DFT results

When substitutional Ga on the Al site in CaF2-type Al₂Pt (substitution level 1/16) is calculated with PBEsol, the density of states within about 0.4 eV of the Fermi level is 0.387 states/eV per atom.
When Hf₂CN (R-3m) (-0.5% biaxial strain in the (0001) plane ({111} of the parent cubic lattice)) is calculated with PBE, the density of states within about 0.4 eV of the Fermi level is 0.236 states/eV per atom.
When Ni₅CoPt₈Fe₂ (I-42m) is calculated with PBE, the density of states within about 0.4 eV of the Fermi level is 1.068 states/eV per atom, the spin polarisation near the Fermi level is -31.79 %, the largest spin moment on one atom is 2.994 μB and the energy of mixing from FePt4Ni3 and FePt4Co3 in the P-4m2 structure is -3.021 meV/atom.
We ran r2SCAN on InPd₂La (P6₃/mmc) and found that its density of states within about 0.4 eV of the Fermi level is 0.502 states/eV per atom.
When a neutral Mg vacancy (next to 4 Ga and 4 K) in K2Mg3Ga3 (R3m) (32-atom cell) is calculated with AM05, the density of states within about 0.4 eV of the Fermi level is 0.324 states/eV per atom.
When a neutral Pt vacancy (site 2 of 3) in IrPt7 (Cmmm) (32-atom cell) is calculated with r2SCAN, the density of states within about 0.4 eV of the Fermi level is 1.365 states/eV per atom.
When a neutral monovacancy in Te (Pm-3m) (32-atom supercell) is calculated with PBE, the density of states within about 0.4 eV of the Fermi level is 0.595 states/eV per atom.
We ran r2SCAN on IrCo (P4/nmm) and found that its density of states within about 0.4 eV of the Fermi level is 0.990 states/eV per atom, its spin polarisation near the Fermi level is -43.41 % and its largest spin moment on one atom is 2.108 μB.
When WTa₂CN₂ (Pm) is calculated with PBEsol, the density of states within about 0.4 eV of the Fermi level is 0.157 states/eV per atom.
We ran GFN1-xTB (tight binding) on a neutral Se vacancy defect (next to 3 W) in WNbS₂Se₂ (P3m1) (24-atom supercell) and found that its density of states within about 0.4 eV of the Fermi level is 0.567 states/eV per atom.
When substitutional Pb on the Sb site in geversite (PtSb₂) (doped with 12.5% lead) is calculated with r2SCAN, the density of states within about 0.4 eV of the Fermi level is 0.340 states/eV per atom.
We ran PBEsol on N substituting for O (site 5 of 6) in WV3O8 (Pmm2) (6.25% N) and found that its density of states within about 0.4 eV of the Fermi level is 0.420 states/eV per atom, its spin polarisation near the Fermi level is 29.31 %, its net spin moment of the cell is 7.521 μB and its largest spin moment on one atom is 1.268 μB.
When substitutional Au on the Ni site in Ni₂YB₂C (I4/mmm) (doped with 25% gold) is calculated with PBEsol, the density of states within about 0.4 eV of the Fermi level is 0.465 states/eV per atom.
We ran PW91 on Mg substituting for Ti in Ti2TaAlC2 (P63/mmc) (25% Mg) and found that its density of states within about 0.4 eV of the Fermi level is 0.433 states/eV per atom.
When W₂TiTa (P2/m) is calculated with PBEsol, the density of states within about 0.4 eV of the Fermi level is 1.040 states/eV per atom.
We ran rev-vdW-DF2 on neutral antisite W on the Si sublattice (site 2 of 3) in Sn₂WHfSi₄O₁₆ (P-4m2) (24-atom supercell) and found that its density of states within about 0.4 eV of the Fermi level is 0.219 states/eV per atom.
We ran PBE+D2 on a neutral Mo vacancy defect in MoTiS₂Se₂ (P3m1) (24-atom supercell) and found that its density of states within about 0.4 eV of the Fermi level is 0.477 states/eV per atom.
When substitutional F on the O site in ZrHfCO (R3m) (substitution level 1/7) is calculated with r2SCAN, the density of states within about 0.4 eV of the Fermi level is 0.298 states/eV per atom.
When a neutral native B interstitial in NbTiB₂ (Amm2) (28-atom supercell) is calculated with rev-vdW-DF2, the density of states within about 0.4 eV of the Fermi level is 0.363 states/eV per atom.
When S substituting for B in Re7B3 (P63mc) (16.7% S) is calculated with RPBE, the density of states within about 0.4 eV of the Fermi level is 0.571 states/eV per atom.
When Nb₂Ta₃Si₃C₂ (Imm2) is calculated with r2SCAN, the density of states within about 0.4 eV of the Fermi level is 0.603 states/eV per atom.
When NbMoSe4 (P-6m2) is calculated with PBEsol (remark: doubtful), the density of states within about 0.4 eV of the Fermi level is 0.397 states/eV per atom.
When a neutral Ag vacancy defect in SnAgLi₂ (Fm-3m) (32-atom supercell) is calculated with PBEsol+D3(BJ), the density of states within about 0.4 eV of the Fermi level is 0.318 states/eV per atom.
When a neutral Ni-on-Cu antisite (next to 12 Cu) in Cu7Ni (Fm-3m) (32-atom cell) is calculated with PBEsol, the density of states within about 0.4 eV of the Fermi level is 0.401 states/eV per atom.